First-principles data

crystal	system	functional	remark	result
baddeleyite-type HfO2	Re atom occupying a Hf lattice site	r2SCAN	-	dNN(Re–O) at q = -1 2.02 Å; Re displacement from the ideal lattice site, charge state -1 0.20 Å; dNN(Re–O) at q = -3 2.08 Å; Re displacement from the ideal lattice site, charge state -3 0.68 Å
MgAl2O4 spinel	Re atom occupying a Mg lattice site	r2SCAN	this charge state isn't settled	dNN(Re–O) at q = -2 1.95 Å; Re displacement from the ideal lattice site, charge state -2 0.68 Å